formula & symmetry & case & theory & remark & electron affinity by DD-RSH-CAM [eV] & ionisation energy by DD-RSH-CAM at the most stable face [eV] & observed \\
\hline
Cs$_8$Pb$_7$SnO$_{12}$ & No. 1 & (011) surface plane & DD-RSH-CAM, as a correction to r2SCAN & about 0.4 eV more on a face of like energy & 0.06 & 4.19 & - \\
β-Si3N4 & P63/m & (11-20) surface & DD-RSH-CAM, as a correction to r2SCAN & - & 0.37 & 7.29 & Si3N4 (amorphous): electron affinity 2 eV \\